DFT results

When CoNbP [#62] is calculated with r²SCAN, the vibrational free energy (50 K) is 47 meV/atom, the vibrational free energy (100 K) is 46 meV/atom, the vibrational free energy (200 K) is 35 meV/atom, the vibrational free energy (298 K) is 15 meV/atom, the vibrational free energy (600 K) is -87 meV/atom and the vibrational free energy (1000 K) is -279 meV/atom.
When PdBaO$_3$ [#185] is calculated with r²SCAN, the vibrational free energy (50 K) is 60 meV/atom, the vibrational free energy (100 K) is 57 meV/atom, the vibrational free energy (200 K) is 45 meV/atom, the vibrational free energy (298 K) is 25 meV/atom, the vibrational free energy (600 K) is -72 meV/atom and the vibrational free energy (1000 K) is -258 meV/atom.
We ran r²SCAN+U on Al$_2$MnAsO$_8$ [#65] and found that its vibrational free energy (50 K) is 84 meV/atom, its vibrational free energy (100 K) is 84 meV/atom, its vibrational free energy (200 K) is 80 meV/atom, its vibrational free energy (298 K) is 70 meV/atom, its vibrational free energy (600 K) is 8 meV/atom and its vibrational free energy (1000 K) is -128 meV/atom.
When BiYOS$_2$ [#129] is calculated with r²SCAN+rVV10, the vibrational free energy (50 K) is 39 meV/atom, the vibrational free energy (100 K) is 35 meV/atom, the vibrational free energy (200 K) is 18 meV/atom, the vibrational free energy (298 K) is -10 meV/atom, the vibrational free energy (600 K) is -135 meV/atom and the vibrational free energy (1000 K) is -360 meV/atom.